Simulation summary

r2SCAN meta-GGA run on Si DB with Si_2O backbonding near the HfSiO₄/Si(001) interface, 0.7 Å into the Si from interface 1, the upper (001) face of Si against HfSiO4, total charge 0, reaction: among the atoms of Si• + HCl, a step that breaks O-Hf and O-H and forms Si-H and Si-Cl (remark: one path at one site in one model; not checked against measurements) finished: final-state energy relative to the isolated neutral dangling bond and gas-phase HCl = -0.24 eV